Calculated properties

r²SCAN+rVV10//rev-vdW-DF2 predicts that CH3NC(CH3)NCH2* → CH3NC(CH2)NCH2* + H* on Al/Cu-terminated η2-CuAl(001) (axes b < c < a) (remark: the same calculation in rev-vdW-DF2 missed its lab check) has a reaction barrier measured from the adsorbed reactant of 1.61 eV and a TS energy vs. gas-phase reactant of -2.17 eV.
r²SCAN+rVV10 predicts that the reaction Ge-Ge + HF → Ge-F + H-Ge of one molecule with one Ge-Ge bond in a-GeSe (at one 2.59 Å bond picked for a low transition state, with the attacked Ge bonded to 2 Se and 1 Ge, and the leaving Ge to 3 Se and 1 Ge at angles of 107°, 116° and 122° to the bond, with the molecule beside it, before it reacts) (remark: a learned potential made the glass) has a d(Ge_attacked–Ge_leaving) of 2.62 angstrom, a Ge–F_mol distance at the attacked Ge of 2.72 angstrom, a distance between the attacking molecule's fluorine and the transferring hydrogen of 0.97 angstrom and an internuclear distance r from the migrating H to the leaving-group Ge of 4.11 angstrom.
PBE0-D3(BJ)/SMD//B3LYP-D4 gives Ge-H cleavage, Ge(SiH3)3-H cluster for SiGe, OH⁻ with N(CH3)4⁺, aqueous (3 extra explicit H2O, [preassociated etchant] = 1 M, direct route, no adduct) (remark: this method missed its lab check; no saddle was found, so a constrained structure stands in for it) a free energy of activation for step 1 (Ge-H bond rupture with Ge-O bond formation) relative to the separate reactants at 25 °C of 121.8 kJ mol⁻¹.
DFT (r2SCAN) predicts that an In atom (bonded to 6 O; 3.17 Å from the defect) at interstitial H (charge -1; as a hydroxyl; nearest metals In at 2.6 Å, In at 2.7 Å, In at 2.9 Å, In at 3.2 Å and In at 3.2 Å) in amorphous In2O3 (remark: such values missed their lab check, which had only other elements; a learned potential made the glass; metals trap two of the electrons, and in HSE06 such forms are almost never as stable as charge +1; includes a lasting rearrangement of the glass) has a quadrupole coupling constant C_Q of ¹¹⁵In of -135 MHz and a quadrupole asymmetry parameter η of 0.53.
DFT (PBEsol) gives the band of the antisymmetric deformation of CH3 bonded to O (6 modes per cell) at the reacting site after the step Si-H* + Hf(OMe)4 → Si-Hf(OMe)3* + MeOH on dimerized Si(100) slab (2×1 reconstruction, one terminal H per dimer atom) (A_cell = 1.2 nm²) (remark: the product may have lower forms) a harmonic band position averaged over modes with intensities as weights of 1416 cm-1.
RPBE at r²SCAN's lattice predicts that the beryllium vacancy neighboring a hydrogen interstitial in wurtzite beryllium monoxide (charge -1, Cs symmetry, local vibrational mode: the 3rd highest of 3, a bend or wag of H across its bond to O) (remark: its lab check passed, but had no case like this; may lie within the host's longitudinal optical band) has a harmonic wavenumber of 1087 cm-1.
DFT (r2SCAN) gives an O vacancy with added H near the interface of amorphous ZrO2 on amorphous Al2O3 (5.2 Å into the amorphous Al2O3 from interface 1) (remark: one site in one model; includes a wider rearrangement of the stack; its depth differs with its charge; not checked against measurements) a H binding energy with E_F at the conduction band edge of a-ZrO2 (free-atom reference, positive = bound) of 2.76 eV.
PBEsol ΔSCF on r²SCAN+rVV10 geometries predicts that a surface Al atom (bonded to 9 Al, and to Si of the adsorbate; 0.2 Å above the adsorbate-free surface's top heavy atom) beside reacted Si2Cl6 (split into Cl5Si2 (on Al) and Cl (on Al)) on bare Al(111) surface (adsorbed at a surface density of 0.91 × 10¹⁴ per cm²) (remark: its lab check passed, but had no case like this; other products may be lower) has an E_B(Al 2p3/2) (E_F = 0, calibrated to one experimental line) of 72.63 eV and an Al 2p3/2 BE shift from the substrate signal of -0.02 eV.
r²SCAN on r²SCAN+rVV10 geometries predicts that a C atom (bonded to H and 2 C, and to 2 Co of the surface; one of 2 alike) of intact adsorbed thiophene on bare Co(0001) (coverage 1.19 per nm²) (remark: at best metastable, as a reacted form is lower) has a C Bader charge (ground state) of -0.15 e, a Q_Bader of C (final state, incl. core-hole charge) of -1.21 e and a change in adsorbate Bader electron population from the ground state to the core-hole state (overestimates electron transfer) of 0.84.
r²SCAN+rVV10 on r²SCAN geometries gives amorphous TiO2 with one added Ge atom (q = +4, midgap Fermi level, mean over the most stable site in each supercell) (remark: not checked against measurements; a learned potential made the glass) a solution energy referenced to bulk Ge of -3.49 eV and an E_sol (ref. free Ge atom) of -7.55 eV.
RPBE//rev-vdW-DF2 gives the elementary step SiHCl3* → SiHCl2* + Cl* on NiSi(111) (Ni/Si termination, CH2CHCH2 precoverage 1.7 nm⁻²) (lateral cell area: 1.16 nm²) (remark: the saddle is mainly another motion than the bond's breaking) a reverse barrier height, E_b,rev, from products at infinite separation on the surface of 1.90 eV and a transition-state destabilization relative to the clean surface, both energies referenced to the gas (positive = less stable) of -0.22 eV.
optB88-vdW//rev-vdW-DF2 gives dissociation of adsorbed RuF5 into RuF4* and F* on the Ru/Si-terminated (110) surface of CsCl-type RuSi at a F precoverage of 10.3 nm⁻² (lateral cell area: 0.97 nm²) (remark: the same calculation in rev-vdW-DF2 missed its lab check on clean surfaces' barriers; the layer has a lower arrangement that the search missed; the surface itself rearranges; counts from the reactant's rearranged layer; the top may be too high, as its layer is in a higher form than the reactant's; the search may have missed a lower arrangement of the layer; may include a further rebuilding of the surface; the layer is metastable; any barrier to entering the layer is left out; no saddle was found on the path) a maximum energy along the proposed reaction path, relative to the gas-phase reactant of -3.77 eV.